We ran OFR2 on In replacing Al in C11b Cr2Al [I4/mmm] (substitution level 1/9) (remark: doubtful: it includes the strain energy of another functional's geometry) and found that its substitution energy is 1.45 eV.
We ran PBEsol on Ta replacing Sr in monoclinic strontium tungstate [C2/c] (substitution level 1/4) and found that its net magnetic moment of the simulation cell (spin only) is 0.999 μB and its largest on-site spin moment is 0.270 μB.
When tetragonal O1 Zr2 [P4_2/mnm] is calculated with r2SCAN, the electronic DOS in a window of about ±0.4 eV centered on the Fermi energy is 0.514 states/eV per atom.
We ran optPBE-vdW on an isolated sheet of tantalum disulfide and found that its work function Φ is 5.31 eV.
We ran PBEsol on a neutral C vacancy defect (next to 2 Ta and 4 Ti) in tetragonal C2 Ta1 Ti1 [P4/mmm] (32-atom supercell, referenced to the pure elements) and found that its formation energy is 0.72 eV.
When a trigonal Cd1 Cl6 Ir1 Rb1(11-20) slab [P312] (thickness t = 6.5 Å) is calculated with r2SCAN, the surface energy is 0.36 J/m2.
We ran PBEsol on Cr substituting for Co (site 2 of 2) in Co3Se4O10Cl2 [C2/m] (1 in 6) (remark: doubtful: the cell isn't fully relaxed) and found that its net magnetic moment of the simulation cell (spin only) is 17 μB and its largest on-site spin moment is 2.451 μB.
We ran vdW-DF3-opt1 on orthorhombic N2 Si1 Ti4 [Cmcm] and found that its electronic DOS in a window of about ±0.4 eV centered on the Fermi energy is 0.521 states/eV per atom.